compound & space group & system & functional & result \\
\hline
silicon carbide & No. 186 & O substituting for C at the Si-core basal-plane 90° Shockley partial, 4H polytype, Burgers vector 1/3⟨1-100⟩, line along ⟨11-20⟩, glide plane (0001), core structure: glide set, with the single-period reconstruction, one defect per 12.3 Å of line & r²SCAN & distance from O to its nearest atom (in the bulk, charge +2) 2.00 Å; Löwdin charge of O (in the bulk, charge +2) -0.68 e \\
gallium antimonide & No. 216 & interstitial oxygen at the 90° Shockley partial with an antimony core, Burgers vector 1/6⟨112⟩, line along ⟨110⟩, glide plane (111), core structure: glide set, with the double-period reconstruction, one defect per 17.3 Å of line & r²SCAN & distance from O to its nearest atom (in the bulk, charge 0) 1.81 Å; Löwdin charge of O (in the bulk, charge 0) -0.79 e; relaxation volume (in the bulk, charge 0) 14.4 Å³ \\